Computed values

RhTaO4 [#109] / r2SCAN shifted to the HSE06 gap / photon energy at which the direct absorption coefficient reaches 1 μm⁻¹: 2.91 eV / calculated absorption edge offset above Eg: 0.17 eV / photon energy at which the direct absorption coefficient reaches 10 μm⁻¹: 3.29 eV / 589 nm absorption coefficient due to k-conserving transitions: 0.00 per μm / ideal PCE at 0.5 μm absorber thickness (direct transitions only): 5.5 %
Rb2CeAcSe4 [#10] / r2SCAN+rVV10 shifted to the HSE06 gap / photon energy at which the direct absorption coefficient reaches 1 μm⁻¹: 4.76 eV / calculated absorption edge offset above Eg: 1.64 eV / photon energy at which the direct absorption coefficient reaches 10 μm⁻¹: 4.95 eV / 589 nm absorption coefficient due to k-conserving transitions: 0.00 per μm / ideal PCE at 0.5 μm absorber thickness (direct transitions only): 0.9 %
In2UBr4F2 [C2/m] / r2SCAN+rVV10 shifted to the HSE06 gap / photon energy at which the direct absorption coefficient reaches 1 μm⁻¹: 3.80 eV / calculated absorption edge offset above Eg: 0.55 eV / photon energy at which the direct absorption coefficient reaches 10 μm⁻¹: 4.81 eV / 589 nm absorption coefficient due to k-conserving transitions: 0.00 per μm / ideal PCE at 0.5 μm absorber thickness (direct transitions only): 0.4 %
CsK(SH)2 [#6] / r2SCAN+rVV10 shifted to the HSE06 gap / photon energy at which the direct absorption coefficient reaches 1 μm⁻¹: 4.26 eV / calculated absorption edge offset above Eg: 0.05 eV / photon energy at which the direct absorption coefficient reaches 10 μm⁻¹: 5.06 eV / 589 nm absorption coefficient due to k-conserving transitions: 0.00 per μm / ideal PCE at 0.5 μm absorber thickness (direct transitions only): 0.0 %
Ce(HCO2)3 [#160] / r2SCAN+U shifted to the HSE06 gap / photon energy at which the direct absorption coefficient reaches 1 μm⁻¹: 4.41 eV / calculated absorption edge offset above Eg: 0.08 eV / photon energy at which the direct absorption coefficient reaches 10 μm⁻¹: 7.35 eV / 589 nm absorption coefficient due to k-conserving transitions: 0.00 per μm / ideal PCE at 0.5 μm absorber thickness (direct transitions only): 0.0 %
C5H4N2O5Pb [P21/c] / r2SCAN+rVV10 shifted to the HSE06 gap / photon energy at which the direct absorption coefficient reaches 1 μm⁻¹: 4.59 eV / calculated absorption edge offset above Eg: 0.03 eV / photon energy at which the direct absorption coefficient reaches 10 μm⁻¹: 4.77 eV / 589 nm absorption coefficient due to k-conserving transitions: 0.00 per μm / ideal PCE at 0.5 μm absorber thickness (direct transitions only): 0.0 %
CaMg14ZnO16 [#123] / r2SCAN shifted to the HSE06 gap / photon energy at which the direct absorption coefficient reaches 1 μm⁻¹: 6.08 eV / calculated absorption edge offset above Eg: 0.50 eV / photon energy at which the direct absorption coefficient reaches 10 μm⁻¹: 6.61 eV / 589 nm absorption coefficient due to k-conserving transitions: 0.00 per μm / ideal PCE at 0.5 μm absorber thickness (direct transitions only): 0.0 %
PrUO4 [#166] / r2SCAN+U shifted to the HSE06 gap (remark: 4f levels left out) / photon energy at which the direct absorption coefficient reaches 1 μm⁻¹: 3.01 eV / calculated absorption edge offset above Eg: 0.21 eV / photon energy at which the direct absorption coefficient reaches 10 μm⁻¹: 4.67 eV / 589 nm absorption coefficient due to k-conserving transitions: 0.00 per μm / ideal PCE at 0.5 μm absorber thickness (direct transitions only): 3.8 %